{"formula": "PbTh2O4F2", "sg": "#59", "xc": "HSE06 hybrid DFT", "calculated smallest direct gap [eV]": 5.00}
{"formula": "CsYbI3", "sg": "Pnma", "xc": "HSE06 hybrid DFT", "calculated smallest direct gap [eV]": 3.52}